Calculated properties

vdW-DF3-opt1 run on WSi₂C₃, (010)-oriented film, ~14 Å thick, indexed on the ordered crystal's axes, outermost C replaced by Ge finished: near-Fermi-level density of states (DOS, window half-width ≈ 0.2 eV) = 0.329 states/eV per atom
r2SCAN+SOC run on InAu(101̄0) surface (P6₃/mmc), film 11.2 angstroms in thickness finished: near-Fermi-level density of states (DOS, window half-width ≈ 0.2 eV) = 0.381 states/eV per atom
HSE run on Ga₂CuPd₃(1 1 0) surface (P4/mmm), film 4.4 angstroms in thickness finished: near-Fermi-level density of states (DOS, window half-width ≈ 0.2 eV) = 0.345 states/eV per atom
AM05 run on V5W4Ru (P4/mmm) finished: near-Fermi-level density of states (DOS, window half-width ≈ 0.2 eV) = 0.582 states/eV per atom
rVV10 run on AgPdYMg (F4̄3m) finished: near-Fermi-level density of states (DOS, window half-width ≈ 0.2 eV) = 0.653 states/eV per atom, avg. Fermi velocity v_F = 5.883 10⁵ m/s
HSE run on NbGeAs (P4/nmm), (100) surface, 5.3 Å film finished: near-Fermi-level density of states (DOS, window half-width ≈ 0.2 eV) = 0.590 states/eV per atom
GGA-PBEsol run on Au2SnBi (P-6m2) finished: near-Fermi-level density of states (DOS, window half-width ≈ 0.2 eV) = 0.452 states/eV per atom, modulus of rigidity (Hill average) = 21.17 GPa, E_VRH = 58.87 GPa, c11 = 108.6 GPa, c12 = 82.14 GPa, c13 = 68.26 GPa
GGA-PBEsol run on CuNiTa(112̄0) surface (P6̄m2), film 4.1 angstroms in thickness finished: near-Fermi-level density of states (DOS, window half-width ≈ 0.2 eV) = 1.044 states/eV per atom
HSE12 run on rhombohedral polonium finished: near-Fermi-level density of states (DOS, window half-width ≈ 0.2 eV) = 0.406 states/eV per atom, avg. Fermi velocity v_F = 21.97 10⁵ m/s
GGA-PBEsol run on RhCo (C2/m), (001) surface, 17.3 Å film finished: near-Fermi-level density of states (DOS, window half-width ≈ 0.2 eV) = 1.614 states/eV per atom, DOS spin polarization near E_F = -6.15 %, largest single-site spin moment (m_max) = 1.864 μ_B
LDA run on Ni₃Ba(112̄0) surface (R3̄m), film 4.1 angstroms in thickness finished: near-Fermi-level density of states (DOS, window half-width ≈ 0.2 eV) = 1.842 states/eV per atom, DOS spin polarization near E_F = -61.73 %, largest single-site spin moment (m_max) = 0.522 μ_B
GGA-PBEsol run on Al₃AuSc₂(101̄0) surface (P6₃/mmc), film 13.9 angstroms in thickness finished: near-Fermi-level density of states (DOS, window half-width ≈ 0.2 eV) = 0.846 states/eV per atom